DFT results

Ag<sub>2</sub>Cr<sub>3</sub>SbS<sub>8</sub> (R-3m), at T = 300 K by DFT-r2SCAN => frequency below which heat is carried (50%) 43 cm-1, frequency below which heat is carried (90%) 151 cm-1
rhombohedral LaOF (R-3m), at 600 K by DFT-r2SCAN => frequency below which heat is carried (50%) 69 cm-1, frequency below which heat is carried (90%) 188 cm-1
ZnBeSe2 (Pna21), at 300 K by DFT-r2SCAN => frequency below which heat is carried (50%) 48 cm-1, frequency below which heat is carried (90%) 138 cm-1
ZnMnO<sub>2</sub> (I-42d), at T = 300 K by r2SCAN+U => frequency below which heat is carried (50%) 70 cm-1, frequency below which heat is carried (90%) 140 cm-1
Cr<sub>2</sub>VS<sub>4</sub> (C2/m), at T = 300 K by DFT-r2SCAN => frequency below which heat is carried (50%) 80 cm-1, frequency below which heat is carried (90%) 164 cm-1
Ca<sub>5</sub>TaN<sub>5</sub> (Pbcm), at T = 600 K by DFT-r2SCAN => frequency below which heat is carried (50%) 65 cm-1, frequency below which heat is carried (90%) 203 cm-1
calcium ferrite-type CaAl<sub>2</sub>O<sub>4</sub> (Pnma), at T = 600 K by DFT-r2SCAN => frequency below which heat is carried (50%) 160 cm-1, frequency below which heat is carried (90%) 369 cm-1
PtSiSb (Pbca), at T = 600 K by DFT-r2SCAN => frequency below which heat is carried (50%) 58 cm-1, frequency below which heat is carried (90%) 102 cm-1
3R-molybdenum ditelluride, at T = 600 K by r2SCAN+rVV10 => frequency below which heat is carried (50%) 52 cm-1, frequency below which heat is carried (90%) 94 cm-1
α-aluminum arsenate, at T = 300 K by DFT-r2SCAN => frequency below which heat is carried (50%) 55 cm-1, frequency below which heat is carried (90%) 195 cm-1
hexagonal YGaO3 (P63cm), at 600 K by DFT-r2SCAN => frequency below which heat is carried (50%) 66 cm-1, frequency below which heat is carried (90%) 154 cm-1
Mn<sub>3</sub>TiO<sub>8</sub> (P6<sub>3</sub>mc), at T = 600 K by r2SCAN+U => frequency below which heat is carried (50%) 81 cm-1, frequency below which heat is carried (90%) 166 cm-1